Computed values

nickelpicromerite (K2Ni(SO4)2·6H2O) by r2SCAN+U -> valence-band effective DOS at 300 K 2.9e+20 cm^-3, energy offset ΔE to the next same-spin valence band 0.00 eV, depth of the opposite-spin valence-band top below the VBM 0.28 eV
Cs3VCl6·4H2O (Immm, #71) by r2SCAN+U -> valence-band effective DOS at 300 K 1e+21 cm^-3, energy offset ΔE to the next same-spin valence band 0.00 eV, depth of the opposite-spin valence-band top below the VBM 0.82 eV
C38H30CuN4O4 (P-1, #2) by r2SCAN+rVV10 -> valence-band effective DOS at 300 K 6.9e+20 cm^-3, energy offset ΔE to the next same-spin valence band 0.26 eV, depth of the opposite-spin valence-band top below the VBM 0.21 eV
Na3CrO4 (P21) by r2SCAN+U -> valence-band effective DOS at 300 K 4.9e+20 cm^-3, energy offset ΔE to the next same-spin valence band 0.00 eV, depth of the opposite-spin valence-band top below the VBM 2.44 eV